{"compound": "cubic Y2IrNi(110) surface", "space_group": "Fm-3m", "system": "11.9 Å film", "method": "WC", "DOS near E_F (about ±0.2 eV) [states/eV per atom]": 0.572}
{"compound": "tetragonal NbNi(101) surface", "space_group": "P4/mmm", "system": "13.2 Å film", "method": "DFT (PBEsol)", "DOS near E_F (about ±0.2 eV) [states/eV per atom]": 1.070}
{"compound": "MnCoGa", "space_group": "I4mm", "system": "(110) surface, 8.3 Å film", "method": "DFT (PBEsol)", "DOS near E_F (about ±0.2 eV) [states/eV per atom]": 0.491, "spin polarization near E_F [%]": 40.14, "largest local magnetic moment (spin contribution) [μB]": 3.276}
{"compound": "rhombohedral ScRu2CoGa4(11-20) surface", "space_group": "R-3m", "system": "10.6 Å film", "method": "r2SCAN meta-GGA", "DOS near E_F (about ±0.2 eV) [states/eV per atom]": 0.541}
{"compound": "orthorhombic Zr2PtSi2", "space_group": "Immm", "method": "r2SCAN-L", "DOS near E_F (about ±0.2 eV) [states/eV per atom]": 0.560}
{"compound": "tetragonal Zr6C2N(110) surface", "space_group": "P4_2/mnm", "system": "7.7 Å film", "method": "HISS", "DOS near E_F (about ±0.2 eV) [states/eV per atom]": 0.635}
{"compound": "tetragonal VW2(001) surface", "space_group": "I4/mmm", "system": "13.9 Å film", "method": "r2SCAN+rVV10+SOC", "DOS near E_F (about ±0.2 eV) [states/eV per atom]": 0.879}
{"compound": "tetragonal Hf5TaFe4", "space_group": "P4/mmm", "method": "HSE06 hybrid DFT", "DOS near E_F (about ±0.2 eV) [states/eV per atom]": 0.311}
{"compound": "MgTaIr2", "space_group": "P4/mmm", "system": "(110) surface, 6.3 Å film", "method": "DFT (PBEsol)", "DOS near E_F (about ±0.2 eV) [states/eV per atom]": 0.880}
{"compound": "Zr2FeIn", "space_group": "P4/mmm", "system": "(110) surface, 11.1 Å film", "method": "r2SCAN meta-GGA", "DOS near E_F (about ±0.2 eV) [states/eV per atom]": 0.644, "spin polarization near E_F [%]": 12.31, "largest local magnetic moment (spin contribution) [μB]": 2.244}
{"compound": "L12 TiCo3(311) surface", "space_group": "Pm-3m", "system": "5.3 Å film", "method": "r2SCAN meta-GGA", "remark": "doubtful", "DOS near E_F (about ±0.2 eV) [states/eV per atom]": 0.712, "spin polarization near E_F [%]": -44.76, "largest local magnetic moment (spin contribution) [μB]": 1.878}
{"compound": "BaPdP", "space_group": "P-6m2", "system": "(11-20) surface, 6.2 Å film", "method": "r2SCAN meta-GGA", "DOS near E_F (about ±0.2 eV) [states/eV per atom]": 0.871}
{"compound": "orthorhombic ZrWGe(100) surface", "space_group": "Pnma", "system": "14.0 Å film", "method": "r2SCAN+SOC", "DOS near E_F (about ±0.2 eV) [states/eV per atom]": 0.527}
{"compound": "orthorhombic CaLaNiCu(110) surface", "space_group": "Amm2", "system": "4.3 Å film", "method": "DFT-LDA", "DOS near E_F (about ±0.2 eV) [states/eV per atom]": 0.991}
{"compound": "hexagonal CaPtAs", "space_group": "P-6m2", "method": "r2SCAN meta-GGA", "DOS near E_F (about ±0.2 eV) [states/eV per atom]": 0.435, "average Fermi velocity [10⁵ m/s]": 6.402}
{"compound": "monoclinic TiMoSi4(100) surface", "space_group": "C2/m", "system": "13.5 Å film", "method": "r2SCAN-L", "DOS near E_F (about ±0.2 eV) [states/eV per atom]": 0.529}